HfZr2Ir2PdAl3 (Amm2)
functional: r²SCAN
Re εr at 633 nm wavelength: 5.6
imaginary part of the relative permittivity at 633 nm: 27

Ba2RhAu (Amm2)
functional: r²SCAN
Re εr at 633 nm wavelength: 2.4
imaginary part of the relative permittivity at 633 nm: 15

MgTiPtZn (F-43m)
functional: r²SCAN
Re εr at 633 nm wavelength: -3.9
imaginary part of the relative permittivity at 633 nm: 17

CaAlGe (P-6m2)
functional: r²SCAN
Re εr at 633 nm wavelength: 11
imaginary part of the relative permittivity at 633 nm: 13

Nb5B2Sb (I4/mcm)
functional: r²SCAN
Re εr at 633 nm wavelength: 3.9
imaginary part of the relative permittivity at 633 nm: 22

ScTiNi2H6 (Amm2)
functional: r²SCAN
Re εr at 633 nm wavelength: 5.1
imaginary part of the relative permittivity at 633 nm: 11

Y2PdZn7 (P-4m2)
functional: r²SCAN
Re εr at 633 nm wavelength: -12
imaginary part of the relative permittivity at 633 nm: 8.3

Y2PdGa6 (P-3m1)
functional: r²SCAN
Re εr at 633 nm wavelength: -5.5
imaginary part of the relative permittivity at 633 nm: 24

YPtAl5 (P4/mmm)
functional: r²SCAN
Re εr at 633 nm wavelength: 3.5
imaginary part of the relative permittivity at 633 nm: 20

Ni5IrZn6 (Cmmm)
functional: r²SCAN
Re εr at 633 nm wavelength: -6.3
imaginary part of the relative permittivity at 633 nm: 18

Y5ZnSi2 (I4/mcm)
functional: r²SCAN
Re εr at 633 nm wavelength: -1.8
imaginary part of the relative permittivity at 633 nm: 11

Y2Nb2Ge2C (I4/mmm)
functional: r²SCAN
Re εr at 633 nm wavelength: 0.78
imaginary part of the relative permittivity at 633 nm: 16

Ca3Pd2In3Ge (P-62m)
functional: r²SCAN
Re εr at 633 nm wavelength: 1.5
imaginary part of the relative permittivity at 633 nm: 19

HfZr4Ru (C2/m)
functional: r²SCAN
Re εr at 633 nm wavelength: 0.49
imaginary part of the relative permittivity at 633 nm: 26

Ca2MgPd4Sb3 (P-4m2)
functional: r²SCAN
Re εr at 633 nm wavelength: -5.0
imaginary part of the relative permittivity at 633 nm: 8.3

Mg3In12Sn (P4/mmm)
functional: r²SCAN
Re εr at 633 nm wavelength: -43
imaginary part of the relative permittivity at 633 nm: 15

PdGeAs4 (P21/c)
functional: r²SCAN
Re εr at 633 nm wavelength: 5.8
imaginary part of the relative permittivity at 633 nm: 31

La2RhZn3Ge4 (P-4m2)
functional: r²SCAN
Re εr at 633 nm wavelength: -6.0
imaginary part of the relative permittivity at 633 nm: 25

NbVMo2 (Pmma)
functional: r²SCAN
Re εr at 633 nm wavelength: -2.4
imaginary part of the relative permittivity at 633 nm: 27

La6Ni2Al (Immm)
functional: r²SCAN
Re εr at 633 nm wavelength: -6.3
imaginary part of the relative permittivity at 633 nm: 21

La6Si2BiTe3 (C2/m)
functional: r2SCAN+rVV10
Re εr at 633 nm wavelength: 7.6
imaginary part of the relative permittivity at 633 nm: 7.3

Ti6RhSb2 (P-62m)
functional: r²SCAN
Re εr at 633 nm wavelength: -1.6
imaginary part of the relative permittivity at 633 nm: 21

Ca2Yb(BO3)2 (C2/m)
functional: r²SCAN
Re εr at 633 nm wavelength: 2.5
imaginary part of the relative permittivity at 633 nm: 1.0

Sr3Au2Ga3 (Cmcm)
functional: r²SCAN
Re εr at 633 nm wavelength: -7.5
imaginary part of the relative permittivity at 633 nm: 12